* NaPtH₃ (space group Pm-3m): r²SCAN line resistivity at 8 nm linewidth and 300 K (square cross-section, r2SCAN) 3.8 μΩ cm
* CaZn₂ (space group Imma): r²SCAN line resistivity at 8 nm linewidth and 300 K (square cross-section, r2SCAN) 35.8 μΩ cm
* Mg₂Ti₄C₃O₃ (space group P-3m1): r²SCAN line resistivity at 8 nm linewidth and 300 K (square cross-section, r2SCAN) 31.1 μΩ cm
* K₂Ti₅C₃O₄ (space group R-3m): r²SCAN line resistivity at 8 nm linewidth and 300 K (square cross-section, r2SCAN) 28.6 μΩ cm
* Heusler Cu2HfAl (space group Fm-3m): r²SCAN line resistivity at 8 nm linewidth and 300 K (square cross-section, r2SCAN) 22.5 μΩ cm
* LaRh₂B₂C (space group I4/mmm): r²SCAN line resistivity at 8 nm linewidth and 300 K (square cross-section, r2SCAN) 28.0 μΩ cm
* YThP2 (space group R-3m): r²SCAN line resistivity at 8 nm linewidth and 300 K (square cross-section, r2SCAN) 36.1 μΩ cm
* Ni3InSnS2 (space group R-3m): r²SCAN line resistivity at 8 nm linewidth and 300 K (square cross-section, r2SCAN) 32.6 μΩ cm
* LiYSbAs (space group P4/nmm): r²SCAN line resistivity at 8 nm linewidth and 300 K (square cross-section, r2SCAN) 56.0 μΩ cm
* NaCl-type ScAs: r²SCAN line resistivity at 8 nm linewidth and 300 K (square cross-section, r2SCAN) 68.5 μΩ cm
* K3H (space group P-3m1): r²SCAN line resistivity at 8 nm linewidth and 300 K (square cross-section, r2SCAN) 25.8 μΩ cm
* L21 Ni₂ZrAl: r²SCAN line resistivity at 8 nm linewidth and 300 K (square cross-section, r2SCAN) 64.4 μΩ cm